Calculated properties

Calculations on the GaAs/Al0.75Ga0.25As0.5P0.5 heterojunction, strained to GaAs (110) with HSE06 with spin–orbit coupling yield an electron barrier from the first layer into the second of 0.085 eV, a hole barrier from the first layer into the second of 0.599 eV, a calculated first layer's gap of 1.304 eV and a calculated second layer's gap of 1.989 eV. Calculations on Ge-for-Ga substitution at the Pt/β-Ga2O3 interface, Pt(110) on β-Ga2O3(100) (2D concentration of 1.89×10¹⁴ atoms per cm²) with r2SCAN meta-GGA (remark: a lone dopant may differ; an idealized interface; this method failed its lab check on Si and Ge) yield an energy relative to the main interface site (in place of Ga, in the interior of β-Ga2O3) of 1.11 eV, an energy relative to the main interface site (in place of Ga, in the sixth atomic layer of β-Ga2O3) of 1.06 eV, an energy relative to the main interface site (in place of Ga, in the fourth atomic layer of β-Ga2O3) of 0.54 eV, an energy relative to the main interface site (in place of Ga, in the second atomic layer of β-Ga2O3) of 0.28 eV and an energy relative to the main interface site (in place of Ga, in the first atomic layer of β-Ga2O3) of 0.00 eV. With r2SCAN+rVV10 with HSE06 band edges, we obtain for P42/nmc ZrO2(001) on R-3m BaNiF6(10-10) a valence offset (film less substrate) of 2.14 eV and a conduction offset (film less substrate) of 3.86 eV. With r2SCAN+rVV10, we obtain for the Ir(111)/wolframite-structured InTaO4(−111) interface a spacing of 1.92 Å.